Computed values

## ordered Sn<sub>0.5</sub>Ge<sub>0.5</sub>O<sub>2</sub> (Cmmm, no. 65), (010)-oriented surface, 9.8-Å-thick slab
GGA-PBE results
remark: doubtful: it includes the strain energy of another functional's geometry
surface energy σ: 0.99 J/m2